According to DFT (r2SCAN), Al$_{4}$Cr (I4/m) has a logarithmic derivative of the magnetic moment with respect to volume of 1.67 and a B of 91.7 GPa.